When orthorhombic Zr4TiC4N (Imm2, no. 44) is calculated with SCAN+rVV10 (remark: doubtful: it includes the strain energy of another functional's geometry), the ΔH_mix relative to Ti5C4N (Immm) and Zr5C4N (Immm) is 41.57 meV atom⁻¹.